{"formula": "Co5Ni6Pt", "sg": "Cmmm, #65", "xc": "r2SCAN", "net magnetic moment [μB/atom]": 1.19}
{"formula": "CsScVF6", "sg": "Imma, #74", "xc": "r2SCAN+U", "volume [Å³/atom]": 17.2}